MoVS2Se2 (space group P-6m2, No. 187), aluminum-on-molybdenum substitution, 1 out of 4 by SOGGA -> mean density of states in a window of roughly ±0.4 eV centred on E_F 0.584 states/eV per atom, near-E_F spin polarization -16.59 %, total spin magnetic moment of the cell 2.957 μ_B, max. atomic spin moment m_s 0.741 μ_B
Nb2Pt2S6TeSe (space group Cm, No. 8) by DFT (LDA) -> mean density of states in a window of roughly ±0.4 eV centred on E_F 0.405 states/eV per atom
Mg4SnSb (space group P4/mmm), neutral Sb vacancy, 48-atom cell by MS-PBEl (remark: doubtful) -> mean density of states in a window of roughly ±0.4 eV centred on E_F 0.329 states/eV per atom
Ni4Cu3Zn (space group I4/mmm), Ga substituting for Zn, 1 in 4 by DFT-HSE06 -> mean density of states in a window of roughly ±0.4 eV centred on E_F 0.344 states/eV per atom
ScAuGa (space group P-6m2, No. 187), cadmium-on-gallium substitution, 1 out of 12 by DFT-HSE06 -> mean density of states in a window of roughly ±0.4 eV centred on E_F 0.309 states/eV per atom
Ti6Ir7Al16 (space group Fm-3m, No. 225) by r2SCAN+rVV10 (remark: doubtful) -> mean density of states in a window of roughly ±0.4 eV centred on E_F 0.499 states/eV per atom
Nb2MnIr3 (space group P2/m, No. 10) by DFT-r2SCAN -> mean density of states in a window of roughly ±0.4 eV centred on E_F 0.595 states/eV per atom, near-E_F spin polarization -32.01 %, max. atomic spin moment m_s 3.398 μ_B
Ir2PdSi2 (space group P4/mbm, No. 127), neutral iridium vacancy, 40 atoms per supercell by DFT-PBEsol -> mean density of states in a window of roughly ±0.4 eV centred on E_F 0.348 states/eV per atom